Computed values

LiGeSeS (P-1) by r2SCAN+D4 → E<sub>form</sub> -0.78 eV per atom
CuNi<sub>2</sub>GeTe<sub>8</sub> (P-3m1) by r2SCAN+rVV10 → ρ 7.42 g/cc, decomposition energy (negative if stable) 53 meV/atom, cohesive energy per atom 3.27 eV per atom, density of states at the Fermi level 0.52 per eV per atom
PdTiF<sub>6</sub> (R-3) by HSE06 → theoretical smallest direct band-gap energy E<sub>g</sub>,dir 4.15 eV, theoretical fundamental gap including spin–orbit effects 4.02 eV
ordered CdTe<sub>0.75</sub>S<sub>0.25</sub> (Pmm2) by r2SCANh → V/N 32.3 Å³/atom
CsFeSi2O6 (P1) by r2SCAN+U → E<sub>form</sub> -2.67 eV per atom
Rb<sub>2</sub>SiBr<sub>4</sub> (P2<sub>1</sub>/m) by r²SCAN → shear elastic modulus 5 GPa, Young's modulus (Y) 14 GPa
Li<sub>2</sub>HgZn<sub>2</sub>SnS<sub>6</sub> (P-4) by r²SCAN → net magnetic moment μ 0.00 μB/atom
CsThCuPo<sub>3</sub> (P2<sub>1</sub>/m) by HSE06 → theoretical smallest direct band-gap energy E<sub>g</sub>,dir 1.20 eV, theoretical fundamental gap including spin–orbit effects 0.66 eV
AgGeF<sub>5</sub> (C2/c) by r²SCAN → bulk modulus K 38 GPa
NaCu4Sb (F-43m) by PBEsol → V/N 14.6 Å³/atom
Mg<sub>2</sub>PdAu<sub>5</sub>Zn<sub>2</sub>Al<sub>2</sub> (P-3m1), (10-10) surface by r²SCAN → electron work function 4.12 eV
YRh<sub>2</sub> (P6<sub>3</sub>/mmc), (11-20) surface by r²SCAN → E<sub>surf</sub> 1.91 J/m^2
CsTeO<sub>3</sub>F (P2<sub>1</sub>/c), (101) surface by r2SCAN+rVV10 → E<sub>surf</sub> 0.22 J/m^2
Ba13Au14As14 (P-3) by r²SCAN → ρ 8.07 g/cc, decomposition energy (negative if stable) 17 meV/atom, cohesive energy per atom 3.81 eV per atom, density of states at the Fermi level 0.15 per eV per atom
Mo<sub>3</sub>Co<sub>2</sub>Si<sub>3</sub> (Pm) by r²SCAN → bulk modulus K 261 GPa
Pd<sub>3</sub>B (Cmcm), (001) surface by r²SCAN → electron work function 5.01 eV
SnV<sub>2</sub>O<sub>7</sub> (Pa-3) by a learned potential, harmonic, on a structure that the potential relaxed and DFT didn't → lowest Γ-point optical phonon frequency from a machine-learned potential (negative if imaginary) 53 cm-1, maximum phonon frequency at Γ from a machine-learned interatomic potential (no NAC) 1072 cm-1, lowest phonon frequency at cell-doubling wavevectors from a machine-learning potential (negative if imaginary) -39 cm-1, wavenumber of the largest imaginary mode from a machine-learned force field (written as negative, 0 if absent) -39 cm-1, phonon ω<sub>max</sub> (MLIP) 1073 cm-1
iron(III) molybdate (Pbcn), (100) surface, slab: large by the study of adsorption in HSE06 (starting from r2SCAN's structures) → adsorption energy E<sub>ads</sub> of OH calculated with the HSE06 hybrid functional 2.72 eV
RhBi (Cmcm) by PBEsol → shear elastic modulus 31 GPa, Young's modulus (Y) 86 GPa
Mg4Au5Hg2 (I4/mmm) by r²SCAN → ρ 12.06 g/cc, decomposition energy (negative if stable) 32 meV/atom, cohesive energy per atom 2.69 eV per atom, density of states at the Fermi level 0.29 per eV per atom
potassamide (P2<sub>1</sub>/m) by GW (G0W0@r2SCAN) → theoretical band-gap energy 5.07 eV
Hf<sub>7</sub>SnO<sub>16</sub> (P1), V<sub>O</sub> defect by the study of a defect in HSE06 (with r2SCAN's lattice and size correction) → E<sub>C</sub> − E<sub>D</sub> (HSE06) 2.33 eV, HSE06-calculated depth of the deepest anion vacancy defect level, measured from the nearer of the VBM and CBM 2.33 eV
HfMoSi (Pnma), (210) surface by r²SCAN → E<sub>surf</sub> 2.30 J/m^2
Ag<sub>2</sub>VO<sub>4</sub> (R-3m) by r²SCAN → ρ 6.11 g/cc, cohesive energy per atom 4.43 eV per atom